Computed values

r2SCAN+rVV10 predicts that CrB-type YGe(100) (Cmcm, #63) (10.6 Å film) has a DOS within ~0.2 eV of E_F of 0.655 states/eV per atom.
PBEsol gives cubic YScAgZn(110) (F-43m, #216) (4.9 Å film) a DOS within ~0.2 eV of E_F of 0.972 states/eV per atom.
HSE06 predicts that orthorhombic LaFeSi2(001) (Cmcm, #63) (4.0 Å film) has a DOS within ~0.2 eV of E_F of 0.307 states/eV per atom, a spin polarisation in the vicinity of the Fermi level of 4.45 % and a largest on-site spin moment of 2.735 μB.
r2SCAN predicts that tetragonal TaW4(100) (I4/m, #87) (7.1 Å film) has a DOS within ~0.2 eV of E_F of 0.758 states/eV per atom.